{"compound": "Li₂TeCl₆", "space_group": "P3̄1m", "system": "nanosheet, 2 layers thick", "method": "HISS+SOC", "calculated Eg^dir [eV]": 3.741}